Calculated properties

| Compound | Symmetry | Method | Magnetic moment per atom [μB per atom] |
|---|---|---|---|
| monoclinic Cs2Hg3Te2O10 | C2/m, monoclinic | r2SCAN | 0.00 |
| γ-MnO2 | C2/m | PBE | 0.00 |